[r2SCAN+rVV10] one Ru adatom on the Ag(111) surface biaxially compressed by 3%: minimum adatom–Ag distance at the TS of the lowest-barrier hop = 2.65 angstrom, height h at the TS of the most favorable hop, above the top atom of the clean surface = 2.05 angstrom, Bader charge at the saddle point for the most favorable hop = 0.17 e, abs(m_s) of the adatom from Hirshfeld partitioning, saddle point of the lowest-barrier hop = 2.82 μ_B